First-principles data

PBE0-D3(BJ)/SMD//B3LYP-D4 gives the SiH(OSiH₃)₂–OSiH₃ + HF/H₃O⁺ reaction in water (Si–O cleavage, cluster model of hydrogen silsesquioxane) (associative mechanism, 3 additional explicit waters, preformed etchant complex at 1 mol/L) (remark: this method missed its lab check) a Gibbs energy change ΔG for forming the prereaction complex from the separated reactants at 25 °C of 35.1 kJ mol⁻¹, a G(TS1) − ΣG(isolated reactants) at 25 °C (Si–F bond formation and 3 H transfers) of 80.3 kJ mol⁻¹, a free-energy difference at 25 °C (first intermediate, an adduct, minus separated reactants) of 56.9 kJ mol⁻¹, a Gibbs energy ΔG of the 2nd intermediate (addition complex) relative to the infinitely separated reactants at 25 °C of 58.1 kJ mol⁻¹ and a G_rel of the product complex (25 °C, reference: infinitely separated reactants) of 25.5 kJ mol⁻¹.

transition-state theory on r²SCAN+rVV10 gives MoCl5 adsorbed on a full inhibitor layer of butanethiol (bound by BuSH + OH* → C4H9S* + H2O; 5.6 per nm²) on Cu2O(100) with 5.6 bridging OH per nm² (a model of copper's native oxide) (1.43 nm² cell) (remark: not checked against measurements; the adsorbed precursor is ionized, so this holds only at about one per cell; with estimated vibrations) an Arrhenius activation energy of molecular desorption at 400 °C of 0.82 eV, a log10 A (s⁻¹), molecular desorption, 400 °C of 16.5, a log10 of the molecular desorption rate constant in s⁻¹ at 250 °C of 8.6, a log10 of the molecular desorption rate constant in s⁻¹ at 400 °C of 10.4 and a log10 of the molecular desorption rate constant in s⁻¹ at 550 °C of 11.5.

rev-vdW-DF2 gives CH₃C(CH₂)NC(CH₃)N on the Al/Ni-terminated (110) surface of NiAl a shortest N-Al distance (adsorbate N, surface Al) of 1.87 Å, a shortest N-Ni distance (adsorbate N, surface Ni) of 1.99 Å, a longest C–C bond in the adsorbed species of 1.50 Å and a longest C-N bond length in the adsorbate of 1.42 Å.

ωB97M-V without VV10//ωB97X-D3(BJ) predicts that gaseous HfCl(NMe2)3 (name: chlorotris(dimethylamido)hafnium) (remark: not checked against measurements) has a mean static electronic polarisability of 23.9 Å³.

ωB97M-V/SMD//B3LYP-D4 gives the second intermediate in the aqueous cleavage of the Si-O bond of Si(OH)2F-OSi(OH)3 (a cluster model of SiO2) by water (helped by H2PO4⁻) (3 further explicit waters, etchant at 1 mol/L, associative path; at this point: adduct) a Wiberg bond index (WBI) for the Si-O bond to the departing group of 0.53, a net atomic charge of the silicon centre from intrinsic atomic orbitals of 1.92 e and an IAO atomic charge on the departing O atom of -1.03 e.

ωB97X-D3(BJ) predicts that the gas-phase oxidative addition IrCl3 + SiH4 → IrH(SiH3)Cl3 (remark: a ground state's spin is unsure; a species has a lower, rearranged form) has a net atomic charge of Ir in the product from Hirshfeld population analysis of 0.28 e.

rev-vdW-DF2 predicts that MoOCl₄ adsorbed on the Mo(110) surface precovered with 10.7 × 10^14 Si atoms/cm² (A = 1.12 nm²) (remark: the surface itself rearranges; an adsorbed state may be short-lived; it may split as it lands; a ligand has nearly left the adsorbed molecule) has a shortest Mo-Si distance (adsorbate Mo, surface Si) of 2.72 Å, a shortest Cl-Si distance (adsorbate Cl, surface Si) of 2.13 Å, a shortest O-Si distance (adsorbate O, surface Si) of 1.64 Å, a longest Mo-Cl bond length in the adsorbate of 2.85 Å and a molybdenum–oxygen bond length in the adsorbate of 1.91 Å.

LAK predicts that scandium digermanide (ScGe₂) (Cmcm) (remark: not checked against measurements) has an areal ballistic conductance for transport normal to the (111) plane of 0.620 ×10¹⁵ S/m² and an average Sharvin conductance per unit area over all plane orientations of 0.580 ×10¹⁵ S/m².

B3LYP-D4/C-PCM gives the transition state in the aqueous cleavage of the Al-O bond of AlF2(H2O)-OAl(OH)2(H2O) (a cluster model of Al2O3) by acid hydrolysis with H3O⁺ (3 further explicit waters, etchant at 1 mol/L, hydrolysis; at this point: Al-O breaks) an Al–O distance to the leaving group of 2.826 Å and an absolute value of the imaginary frequency of 87 1/cm.

rev-vdW-DF2 gives H adatom adjacent to a vacant Mo site in suspended monolayer 2H-MoTe₂ (remark: the same atoms are lower as another defect; such values missed their lab check) a (+/0) defect level above the top of the valence band of 0.09 eV, a (+/0) defect level below the bottom of the conduction band of 1.01 eV, a (+1/0) transition level referenced to vacuum of -4.99 eV, a (0/−) defect level above the top of the valence band of 0.68 eV, a (0/−) defect level below the bottom of the conduction band of 0.43 eV and a (0/-1) transition level referenced to vacuum of -4.40 eV.

r²SCAN predicts that HfO₂ in space group Pca2₁ (No. 29) ((011) film, biaxial strain ε = -2%, uniform switching, oxygen passing through the cation planes via the Pbcm structure) (remark: the same calculation in r2SCAN+rVV10 missed its lab check; real films switch at far lower fields) has an Ec,int from the path's maximum slope, forward direction of 18.5 MV/cm and an intrinsic Ec from the steepest slope of the path (backward) of 18.5 MV/cm.

HSE06 on r²SCAN geometries predicts that an O atom (bonded to 4 In; 3.71 Å from the defect) at an O vacancy (charge +2; the missing O was bonded to 2 In and 1 Ga; nearest metals In at 2.1 Å, Ga at 2.4 Å, In at 2.8 Å, In at 3.1 Å and In at 3.5 Å) in amorphous ternary oxide containing indium and gallium in a mole ratio of 3 to 1 (remark: such values missed their lab check; a learned potential made the glass; includes a lasting rearrangement of the glass) has a ¹⁷O quadrupolar coupling constant C_Q of 2.54 MHz.